According to r2SCAN meta-GGA, Y-substituted wurtzite ZnO (cation-site fraction 12.5%) with compensating cation vacancies (cation-site fraction 6.25%) (stress-free, single Zn39Y6O48 special quasirandom structure, collective polarization reversal through the hexagonal-BN-like intermediate) (remark: includes an atom's hop to another site) has a c-axis spontaneous polarization, half the polarization change on switching of 87.1 μC cm⁻².
According to r2SCAN on r2SCAN+rVV10 geometries, a surface O atom (bonded to Si, and to O of the adsorbate; 2.0 Å below the adsorbate-free surface's top heavy atom) beside adsorbed atomic O on amorphous SiO2 with 4.1 F per nm² (coverage 0.69 per nm²) (remark: one small patch, and a learned potential made the glass; the surface is metastable, as it has a lower form; a bond of the surface opens; less sure, as electrons probably drifted into a level that the hole pulls down) has a net Bader charge of the core-ionized oxygen atom, core-hole charge included of -0.45 e.
At the DFT-LDA level, polar o-HfO2 with 6.25% of the cations replaced by Ca and 3.12% of the O sites left vacant as compensation ((001) film with εxx = εyy = 0% in the film plane, one Hf30Ca2O62 SQS supercell, homogeneous reversal, former spacer layers carrying the polarization afterwards and former polar layers acting as spacers) (remark: the same calculation in r2SCAN+rVV10 missed its lab check; real films switch at far lower fields) shows an Ec,int from the path's maximum slope, forward direction of 10.3 MV/cm and an intrinsic switching field from the maximum slope of the energy path, backward of 5.0 MV/cm.
According to r2SCAN meta-GGA, a Zn atom (bonded to 4 O at 1.89 to 2.07 Å) in indium zinc oxide (amorphous, 5 In per 1 Zn) (quenched, defect-free, sample ID 4) (remark: such values missed their lab check; a learned potential made the glass) has a ⁶⁷Zn quadrupole coupling C_Q (eQV_zz/h) of -23.5 MHz and an asymmetry parameter η of the electric field gradient tensor of 0.59.